First-principles data

VLiP2Se6 (C2, no. 5)
functional: r2SCAN+rVV10
remark: the magnetic order is undecided
net magnetic moment μ: 0.2 μB per atom

Ru4MnSr10O20 (I4/mmm, no. 139)
functional: r²SCAN
calculated density: 5.79 g/cm3
energy relative to competing phases: 5 meV/atom
atomization energy per atom: 5.38 eV atom⁻¹
electronic density of states at the Fermi level N(E_F): 0.20 per eV per atom

CuAu-I-type PdMn, (101) surface
functional: r²SCAN
vacuum work function: 4.7 eV

C15 Pt2La, compare: mixture
functional: LDA against the same mixture relaxed again
LDA energy relative to the mixture of competing phases: -36 meV/atom